Simulation summary

| formula | system | method | remark | result |
|---|---|---|---|---|
| (-111)-oriented monoclinic HfO2 after surface hydroxylation (2.3 × 10¹⁴ terminal and 2.3 × 10¹⁴ bridging OH groups/cm²) | surface Hf atom (bonded to 6 O, and to N of the adsorbate; 1.5 Å below the adsorbate-free surface's top heavy atom) beside intact adsorbed SiMe3(NMe2), surface coverage 0.76 nm⁻² | PBEsol ΔSCF on r2SCAN+rVV10 geometries | its lab check passed, but had no case like this; less sure for a transition metal in a compound | ΔBE(Hf 4f7/2) vs. the substrate peak 0.19 eV |
| w-CoO(0001) with a bridging OH density of 5.7 × 10¹⁴ cm⁻² (Co native oxide model) | bis(ethylcyclopentadienyl)ruthenium adsorbed on a full inhibitor layer of aniline (bound by aniline + OH* → C6H6N* + H2O; 3.6 per nm²), 1.40 nm² supercell | transition-state theory on HSE06-D3(BJ)//r2SCAN+rVV10 | not checked against measurements; with estimated vibrations | Arrhenius desorption activation energy of the intact molecule at 250 °C 0.75 eV; log10 of the rate constant for non-dissociative desorption in s⁻¹ at 150 °C 9.3; log10 of the rate constant for non-dissociative desorption in s⁻¹ at 250 °C 11.1; log10 of the rate constant for non-dissociative desorption in s⁻¹ at 350 °C 12.2 |
| clean (111) surface of copper | inhibitor layer of chlorotrimethylsilane (bound by SiMe3Cl → SiC3H9* + Cl*), 1.48 nm² slab cell, inhibitor loading 0.7 molecules/nm² | r2SCAN+rVV10 | this layer may not form | van der Waals footprint of the molecules as a fraction of the surface area 0.29; maximum pinhole diameter 6.8 angstrom; average adsorbate height above the surface (to the top atom of each molecule) 4.1 angstrom |
| the reaction SiCl2F2* → SiClF2* + Cl* on Si-terminated TaSi2(10-12) | - | RPBE//rev-vdW-DF2 | not checked against measurements | reaction energy for separately adsorbed reactants and products -0.51 eV |